DFT results

| formula | space group | case | functional | remark | result |
|---|---|---|---|---|---|
| additional H adatom on Mo(321) already carrying 7.8 H atoms/nm² | - | 1.67 nm² cell | RPBE//rev-vdW-DF2 | the same calculation in rev-vdW-DF2 missed its lab check on clean surfaces | energy of formation from H2(g) -0.54 eV |
| SiO2 on Si(001) under 1.5% biaxial tension | - | O atom (bonded to 2 Si at 1.61 to 1.68 Å with an angle of 131°; 3.1 Å from the defect's centre; 1.4 Å into the amorphous SiO2 from the interface) at a Si dangling bond (backed by three Si, a centre of the Pb family) (charge -1; 0.7 Å into the Si from the interface) in a stack | HSE06 ΔSCF | atoms' shifts narrowly missed their lab check; one small model of the interface | O 1s core-level shift (CLS) referenced to the same atom in the defect-free cell -0.72 eV |
| diamond cubic Si | Fd-3m | Sc on Si's site, in its lowest form at each charge | HSE06 | - | lowest principal value of the force dipole tensor at defect charge q = 0 (positive when it dilates the crystal) 6.8 eV; intermediate eigenvalue of the elastic dipole tensor in charge state 0 (positive for lattice expansion) 8.3 eV; largest eigenvalue of the defect force-dipole tensor at charge 0 (positive when the defect expands the lattice) 8.3 eV |
| amorphous SiO2 with 4.1 OH per nm² | - | reaction O-H* + (O)2Hf(NEtMe)2* → (O)3Hf(NEtMe)* + HNEtMe (later ligand exchange; following O-H* + Hf(NEtMe)4 → O-Hf(NEtMe)3* + HNEtMe and then O-H* + O-Hf(NEtMe)3* → (O)2Hf(NEtMe)2* + HNEtMe; the grafted Hf is bonded to two O of the surface), 1.45 nm² cell | RPBE//r2SCAN+rVV10 | not checked against measurements; may be largely strain; one patch of a glass that a learned potential made | E_rxn to fully separated products -0.44 eV; ΔE(ads. products), pre-desorption reaction energy -0.65 eV; desorption energy of the volatile product 0.21 eV |
| the aqueous cleavage of the Si-O bond of Si(CH3)(OH)2-OH (a cluster model of a low-k organosilicate) by F⁻ | - | 3 further explicit waters, etchant at 1 mol/L, associative path | ωB97M-V/SMD//B3LYP-D4 | this method missed its lab check | gas-phase ΔEel part of the activation Gibbs energy at 25 °C -70.9 kJ/mol; implicit solvation contribution to the free energy barrier at 25 °C 80.6 kJ/mol; zero-point component ΔE_ZPE of the Gibbs activation energy at 25 °C 13.2 kJ/mol; thermal enthalpy term in the activation free energy at 25 °C -6.3 kJ/mol; ΔG‡ − ΔH‡ at 25 °C (entropic term, −TΔS‡) 67.3 kJ/mol |
| initially bare diamond(100), with symmetric dimers (2×1), after adsorbing 11.9 F per nm² | - | removal of one surface atom as CF(g), 1.01 nm² cell | r2SCAN+rVV10 | not checked against measurements; an upper bound; r2SCAN+rVV10's magnetism here may be an artefact | E_removal (easiest site found, any ligands from the surface) 8.48 eV |
| gaseous HfFCl3 | - | name: trichlorofluorohafnium | ωB97X-D3(BJ) | - | Hirshfeld atomic charge of Hf 0.76 e; Hirshfeld atomic charge of F -0.24 e; Hirshfeld (stockholder) charge of each Cl atom -0.17 e |
| the aqueous equilibrium [Ru(NH3)4(H2O)2]³⁺ + NH3 ⇌ [Ru(NH3)5(H2O)]³⁺ + H2O | - | - | r2SCAN-D4/SMD//B3LYP-D4 with no outer waters | the same calculation in ωB97M-V/SMD missed its lab check; the method's mean absolute error on like measurements is 8.8 log units | common logarithm of the equilibrium binding constant at 25 °C 8.2 |
| reaction SiH2Cl2* → SiH2Cl* + Cl* on Si-terminated CoSi2(111) precovered with 6.3 CH2CHCH2 per nm² | - | 1.12 nm² cell | optB88-vdW//rev-vdW-DF2 | the same calculation in rev-vdW-DF2 missed its lab check on clean surfaces' barriers; the surface itself rearranges; the layer rearranges into a higher form than its reference, and a lower one may exist; the search may have missed a lower arrangement of the layer; only an estimate, as no saddle converged | activation energy from the adsorbed reactant 7.02 eV; reverse Ea relative to isolated adsorbed products 6.44 eV |
| ZrSiO4 | I41/amd | Y on Zr's site, in its lowest form at each charge | HSEsol | not checked against measurements | ΔV_rel (q = +1, EF = EV) 9.5 Å3; defect relaxation volume in charge state +1 at EF = E_CBM 13.5 Å3 |
| the gas-phase dissociative electron attachment e⁻ + Mo(O2CH)2 → Mo(O2CH) + O2CH⁻ | - | - | ωB97M-V//ωB97X-D3(BJ) | not checked against measurements | thermochemical threshold Eth(0 K) 2.00 eV |
| HfO2 | - | oxygen recoil atom, monoclinic baddeleyite structure, axes a < b < c, β = 99°, bonded to 4 Hf, 192-atom cell at 0 K, kicked along [0.17 -1 0.28], 30° from pointing at a bonded neighbour, on a line that passes 1.1 Å from the Hf atom 1.9 Å ahead, one trajectory after a recoil of 35.7 eV | HSE06 on r2SCAN geometries | not checked against measurements | maximum potential energy along the trajectory relative to the perfect crystal 24.49 eV |
| amorphous In-Ga-Zn-O (In:Ga:Zn = 1:3:6) | - | Ga atom (bonded to 4 O; 3.05 Å from the defect) at an O vacancy holding two H (charge 0; as two H on metals; the missing O was bonded to 1 In, 1 Ga and 1 Zn; nearest metals Ga at 2.2 Å, Zn at 2.2 Å, In at 2.3 Å, Zn at 3.3 Å and Zn at 3.5 Å) | LAK on r2SCAN geometries | such values missed their lab check; a learned potential made the glass | NQCC C_Q for Ga-71 11.1 MHz |
| SiHCl2 on the Mo/Si-terminated (110) surface of tetragonal MoSi2 | - | - | rev-vdW-DF2 | - | net adsorbate charge (Bader partitioning of the electron density) -0.60 e; work function shift on adsorption at 1 adsorbate per 1.25 nm² 0.27 eV; wavenumber of the stiffest harmonic adsorbate mode 2077 1/cm |
| cassiterite (SnO2) | - | tin vacancy, charge -3, spin 1/2, about C1 symmetry, nucleus: Sn with 6 O at 1.93 to 2.12 Å, 2.1 Å from the atom with the most spin | HSE06 | - | spin density integrated over the atom's Voronoi cell -0.005 electrons; l = 0 projected spin population in the atom's PAW sphere -0.004 electrons; p contribution to the site's PAW-sphere spin magnetisation -0.007 electrons; integrated d spin density inside the atomic PAW sphere -0.001 electrons; atomic f spin population ρf (PAW sphere) 0.002 electrons |
| NbSi2 | P6422 | (10-12) surface plane, outer planes as cut: Si/NbSi/Nb/NbSi at depths of 0.0/0.4/0.8/1.3 Å | rev-vdW-DF2 | not checked against measurements | surface energy σ (at mid-range chemical potentials) 2.71 J m⁻²; surface energy σ (Si-poor limit) 2.65 J m⁻²; surface energy σ (Si-rich limit) 2.77 J m⁻² |
| gas-phase reaction Mo(N(CH3)2)4 + cyclo[CH2SiH2CH2SiH2] → Mo(CH2SiH2CH2SiH2N(CH3)2)(N(CH3)2)3 | - | second reactant: a molecular model of a carbosilane ring of two Si; surface modeled: a low-k organosilicate | PW6B95-D3(BJ)//ωB97X-D3(BJ) | not checked against measurements; another of the model's groups binds in the highest saddle, which may lie too low | H(TS) − H(separated reactants) at 298 K on the singlet (S = 0) surface 36.8 kJ/mol |
| polar orthorhombic (Pca21) Hf0.5Zr0.5O2 with Ca on 3.12% of the cation sites and compensating vacancies on 1.56% of the O sites | - | (001) film at -2% biaxial strain, one quasi-random Zr16Hf15CaO63 cell, uniform polarization reversal through the tetragonal structure | r2SCAN+rVV10 | not checked against measurements | energy barrier to polarisation reversal, ΔEb 51.1 meV per formula unit; total energy change on polarization reversal with the dopant configuration frozen 21.7 meV per formula unit; half the switched polarization along c 54.4 μC/cm2 |
| electron-induced heterolysis SeCl(SH) → SeCl⁺ + SH⁻ in the gas phase | - | - | B2GP-PLYP-D3(BJ)//ωB97X-D3(BJ) | not checked against measurements | thermochemical threshold Eth(0 K) 9.42 eV |
| Ga-substituted wurtzite Al0.67Sc0.33N (16.7% cation-site substitution) | - | (0001) film at +2% biaxial strain, one quasi-random Al24Sc16Ga8N48 cell, uniform polarization reversal through the layered hexagonal structure | r2SCAN | the same calculation in r2SCAN+rVV10 missed its lab check; real films switch at far lower fields | theoretical intrinsic coercivity from the steepest slope of the polarization-reversal path, forward 17.2 MV/cm; theoretical intrinsic coercivity from the steepest slope of the polarization-reversal path, backward 17.1 MV/cm |
| elementary step *SiF2I → *SiF2 + *I on the Ni/Si-terminated (010) facet of NiSi in the cell setting with b < a < c | - | - | harmonic transition-state theory on r2SCAN+rVV10//rev-vdW-DF2 | the same calculation in rev-vdW-DF2 missed its lab check on barriers | log10 of the forward rate coefficient in s⁻¹ at 200 °C 10.8; log10 of the forward rate coefficient in s⁻¹ at 300 °C 11.1; log10 of the forward rate coefficient in s⁻¹ at 400 °C 11.4; lg(k_rev/s⁻¹) at 300 °C, site-normalised, unit coverages 5.0 |
| monoclinic Hf0.5Zr0.5O2 (P21/c) alloyed with Y and Nb at 12.5% and 12.5% of the metal sites, respectively | - | stress-free, one quasi-random Hf12Zr12Y4Nb4O64 cell | HSE06 | not checked against measurements | theoretical band gap (counting any defect levels) 4.48 eV |
| amorphous InGaZnO4 | - | O atom (bonded to 2 Ga and 1 Zn; 2.86 Å from the defect) at interstitial H (charge -1; as H on metal; nearest metals In at 1.8 Å, In at 2.0 Å, Ga at 2.7 Å, Zn at 2.7 Å and Zn at 3.0 Å) | r2SCAN | not checked against measurements; a learned potential made the glass; usually not the lowest form at this charge; includes a lasting rearrangement of the glass; without the cell's charged background, about 0.2 eV higher per unit of positive charge; with the core hole its sign may differ | O 1s binding energy shift without final-state effects, relative to the O average in the defect-free film 0.14 eV; initial-state chemical shift of the O 1s XPS binding energy from the same atom's defect-free value 0.03 eV |
| gaseous LaBr⁺ | - | doublet, cation of: lanthanum monobromide | ωB97X-D3(BJ) | - | Hirshfeld atomic charge of La 1.16 e; Hirshfeld atomic charge of Br -0.16 e; spin population (Hirshfeld) of the lanthanum atom 0.99; spin population (Hirshfeld) of the bromine atom 0.01 |